LiYF4 in Ia-3d by HSE -> theoretical electronic band gap 9.0 eV; vs lab value: LiYF4 (scheelite, I41/a): band gap = 10.3 eV (single crystal)
Th5N6H2 in R-3m, no. 166 by r²SCAN -> theoretical electronic band gap 2.1 eV
AlSm3O6 in P21/c, no. 14 by HSE (remark: 4f levels left out) -> theoretical electronic band gap 5.9 eV
Cu12Al13Ge3O32H in Pm, no. 6 by r2SCAN+U+rVV10 -> theoretical electronic band gap 1.8 eV
rubidium oxide in R-3m, no. 166 by HSE06+D3 -> theoretical electronic band gap 1.5 eV
aluminum tungstate in Pbcn, no. 60 by HSE -> theoretical electronic band gap 6.1 eV
PtCa6I10 in P-1, no. 2 by r2SCAN+rVV10 -> theoretical electronic band gap 2.5 eV
IrSnCoTe2S in P21, no. 4 by r2SCAN+rVV10 -> theoretical electronic band gap 0.5 eV
CuBe2GaTe4 in I-4 by HSE06 with spin-orbit coupling -> theoretical electronic band gap 1.3 eV
CsTbBr4 in P-1 by r2SCAN+rVV10 (remark: 4f levels left out) -> theoretical electronic band gap 4.2 eV
B3ON2F in Pnma, no. 62 by HSE -> theoretical electronic band gap 6.3 eV
Ca2Si3O8 in P-1 by HSE -> theoretical electronic band gap 6.1 eV